r2SCAN+U run on CaTi2O4-type Fe₃O₄ finished: calculated density = 5.56 g cm⁻³, energy relative to competing phases = 91 meV per atom; vs experimental value: Fe3O4 (inverse spinel, Fd-3m): density = 5.2 g/cm³